## CuMgRbTe$_2$ (space group I$\bar{4}$m2), +1% uniaxial deformation along [110]
r²SCAN results
electron effective mass: 0.20 mₑ

## Co$_2$Ge$_3$Hf$_3$W (space group Amm2)
SevenNet-l3i5 (machine-learned potential) results
remark: without LO-TO splitting
highest optical phonon frequency at Γ: 250 cm-1

## MgCoGa (space group P4/nmm)
PBEsol results
ΔH$_f$: -0.20 eV atom⁻¹

## ClCs$_2$F$_3$Pd (space group Amm2)
DD-r2SCANH results
computed min. direct gap: 6.624 eV

## InNb$_3$Ru$_4$ (space group R$\bar{3}$m), (0001)-plane biaxial strain: -0.75%
PBEsol results
DOS near E$_F$ (about ±0.2 eV): 0.991 states/eV per atom
E(ε) − E(0): 1.913 meV atom⁻¹
average in-plane normal stress (+ tensile, − compressive): -2.803 GPa

## HgNaSe (space group C2/m), +1% uniaxial deformation along [001]
HSE06 results
computed min. direct gap: 1.986 eV
orientationally averaged effective hole mass (harmonic average): 0.472 mₑ

## BaMgTe$_2$ (space group P4/mmm)
TPSSh results
computed energy gap: 0.52 eV

## Ta3NbSn2O12 (space group P1)
HSE12s results
computed energy gap: 2.82 eV

## Ag$_2$Cu$_5$ (space group R$\bar{3}$m)
BEEF-vdW results
remark: doubtful: it includes the strain energy of another functional's geometry
ΔH$_f$: 0.11 eV atom⁻¹

## OSe$_4$Y$_5$ (space group I4/m)
TASK results
DOS near E$_F$ (about ±0.2 eV): 0.481 states/eV per atom

## ZnMgSe2 (space group Pmc21)
DD-r2SCANH results
computed min. direct gap: 3.484 eV

## CdCN2 (space group R-3m), -2.4% biaxial strain in the (0001) plane
HSE06 results
computed min. direct gap: 3.812 eV
E(ε) − E(0): 7.007 meV atom⁻¹
average in-plane normal stress (+ tensile, − compressive): -3.415 GPa

## ordered Cd$_{0.25}$Hg$_{0.5}$Zn$_{0.25}$Te (space group I$\bar{4}$)
HSE06 results
computed min. direct gap: 0.804 eV

## Pt$_4$S$_3$Se$_7$Sn (space group P3m1), (0001)-plane biaxial strain: -0.75%
HSE06+D3 results
mean atomic volume: 21.1 Å3/atom

## Co$_4$NbSc (space group F$\bar{4}$3m)
r²SCAN results
unit-cell parameter a: 6.719 Å
density: 8.180 g/cm³
average nearest-neighbour interatomic distance: 2.504 Å

## Sc4AsO4 (space group I4/m)
MACE-MPA-0 (machine-learned potential) results
elastic stiffness coefficient c$_{44}$: 72.85 GPa
isotropic Poisson ratio (VRH): 0.273
isotropic aggregate V$_P$: 7.177 km/s
polycrystalline transverse sound velocity: 4.012 km/s
θ$_D$ from elastic constants: 558.4 K

## In$_2$Pd$_4$Zr$_3$ (space group P$\bar{3}$m1), at a pressure of 6 GPa
PBEsol results
DOS near E$_F$ (about ±0.2 eV): 0.521 states/eV per atom

## AgF$_6$S$_{16}$Sb (space group C2/c), at a pressure of 0.5 GPa
r2SCAN+D3(BJ) results
orientationally averaged effective hole mass (harmonic average): 4.345 mₑ

## FeIr$_3$ (space group Pm$\bar{3}$m), (111)-plane biaxial strain: +0.75%
BEEF-vdW results
magnetic moment: 0.00 μB/atom

## MoCo3Si5 (space group P3m1)
OFR2 results
remark: doubtful: it includes the strain energy of another functional's geometry
ΔH$_f$: -0.42 eV atom⁻¹

## Mn$_5$Ta (space group P$\bar{6}$2m)
LDA results
DOS near E$_F$ (about ±0.2 eV): 1.432 states/eV per atom
electron spin polarization in an energy window around E$_F$: -39.01 %
largest single-site spin moment (m$_{max}$): 2.854 μB

## BeCd$_5$Te$_6$ (space group P3m1), (11$\bar{2}$0)-plane biaxial strain: -1.2%
PET-MAD-S 1.6 (machine-learned potential) results
mean atomic volume: 32.7 Å3/atom

## S$_2$Sc$_4$Se (space group R$\bar{3}$m)
rev-vdW-DF2 results
ΔH$_f$: -1.66 eV atom⁻¹

## Al$_3$As$_2$Sb (space group P31m)
r²SCAN results
ΔH$_f$: -0.47 eV atom⁻¹

## pre-perovskite lead titanate
r²SCAN results
orientationally averaged effective hole mass (harmonic average): 1.107 mₑ

## S$_3$SnSr (space group Cmcm)
LDA results
mean atomic volume: 22.2 Å3/atom

## Cl$_{10}$H$_6$Pb$_4$Si$_4$ (space group P$\bar{1}$)
LDA results
computed energy gap: 2.07 eV

## Hf4InC2As (space group P-6m2)
rMS-RPBEl results
DOS near E$_F$ (about ±0.2 eV): 0.391 states/eV per atom

## ordered HgSnS$_{1.5}$Te$_{0.5}$ (space group Cm)
PBEsol results
ΔH$_f$: -0.27 eV atom⁻¹

## silicon tetrabromide (space group C2/c)
DD-r2SCANH results
computed min. direct gap: 7.454 eV
median optical transition energy: 12.36 eV

## Hf9Ta2NbO3 (space group P-3m1), -2.25% uniaxial strain along [0001]
PET-OMat-S (machine-learned potential) results
E(ε) − E(0): 6.511 meV atom⁻¹
uniaxial tensile stress (negative in compression): -5.260 GPa

## TmZnSn (space group P63/mmc)
HSE06 results
DOS near E$_F$ (about ±0.2 eV): 0.232 states/eV per atom
electron spin polarization in an energy window around E$_F$: -21.49 %
largest single-site spin moment (m$_{max}$): 1.047 μB